Computed values

r2SCAN predicts that Bi3GdO6 (P-4) has an elastic shear modulus of 21 GPa and a Young's modulus E of 52 GPa.
r2SCAN predicts that La3AlO (Pm-3m) has an elastic shear modulus of 41 GPa and a Young's modulus E of 103 GPa.
r2SCAN+rVV10 predicts that Cu3CsGe4Si3S12 (P-43n) has an elastic shear modulus of 25 GPa and a Young's modulus E of 62 GPa.
r2SCAN gives Au3Ti3C2 (P63/mmc) an elastic shear modulus of 69 GPa and a Young's modulus E of 183 GPa.
r2SCAN predicts that Mo2ThO8 (P212121) has an elastic shear modulus of 25 GPa and a Young's modulus E of 62 GPa.
r2SCAN gives Au3CuPa2 (Fmmm) an elastic shear modulus of 60 GPa.
r2SCAN gives ScSbO3 (R3m) an elastic shear modulus of 36 GPa and a Young's modulus E of 95 GPa.
r2SCAN+rVV10 gives MoKN2 (C2/c) an elastic shear modulus of 22 GPa and a Young's modulus E of 57 GPa.